DFT results

[DFT-r2SCAN] KBa4B3N6(100) in Im-3m: surface energy = 0.68 J/m²
[DFT-r2SCAN] Hf2Zr2Mn6InGa in R-3m: density = 8.41 g/cm³, energy above competing phases = 63 meV/atom, cohesive energy = 4.29 eV/atom, states at Fermi level = 0.75 per eV per atom
[DFT-r2SCAN] BaPtAs2O5 in Pnma: density = 6.04 g/cm³, cohesive energy = 4.81 eV/atom
[r2SCAN+rVV10] SiB2CS2 in P3m1: shear modulus = 58 GPa, Young's modulus = 137 GPa
[r2SCAN+rVV10] Be4As2S in I-4m2: net moment = 0.00 μB per atom
[DFT-PBEsol] TiWB2 in Pmc21: bulk modulus = 297 GPa
[r2SCAN+rVV10] SiSb4 in R-3: volume = 28.6 Å³ per atom
[DFT-r2SCAN] Cu2RuO4 in P-1: largest atomic moment = 1.05 μB, magnetisation = 0.00 T, lead of parallel spins over the best other order = -28 meV per magnetic atom
[r2SCAN+rVV10] AuP in Imma: density = 9.08 g/cm³, cohesive energy = 3.78 eV/atom
[DFT-r2SCAN] LaF in P-3: volume = 21.4 Å³ per atom
[DFT-r2SCAN] TaWFe6(01-12) in R-3m: surface energy = 2.68 J/m²
[DFT-r2SCAN] Y2Cu5Bi in Amm2: volume = 18.7 Å³ per atom
[DFT-r2SCAN] Y2Mn2Cm2O5Te2F2 in C2: lead of parallel spins over the best other order = -121 meV per magnetic atom
[DFT-r2SCAN] Zr2IrSn in P21/m: density = 9.60 g/cm³, energy above competing phases = 42 meV/atom, cohesive energy = 6.21 eV/atom, states at Fermi level = 0.70 per eV per atom
[DFT-r2SCAN] Ti10Mn7C2 in I4/mmm: density = 5.80 g/cm³, energy above competing phases = 12 meV/atom, cohesive energy = 4.77 eV/atom, states at Fermi level = 0.70 per eV per atom
[DFT-r2SCAN] Ti2Al2C3O(0001) in P-3m1: surface energy = 1.61 J/m²
[r2SCAN+rVV10] LaAgMgSe3 in R3m: energy of formation = -1.44 eV per atom
[a test of r2SCAN+rVV10's magnetic order (no splitting calculated)] Mn2TeCl2 in Ibam: mean altermagnetic splitting in HSE06 = 0.000 eV
[DFT-r2SCAN] MgZn2BeTe4 in I-4: net moment = 0.00 μB per atom
[DFT-r2SCAN] Sr2Y2CP2 in I4/mmm: net moment = 0.00 μB per atom
[r2SCAN+D4] CdC2Br2 in R-3m: energy of formation = -0.61 eV per atom
[r2SCAN+rVV10] Bi3NbO5 in P-1: energy of formation = -1.77 eV per atom
[r2SCAN+rVV10] In2MoO6 in P2/c: volume = 12.2 Å³ per atom
[DFT-PBEsol] Co2Rh4Be3Al2 in I4/mmm: net moment = 0.00 μB per atom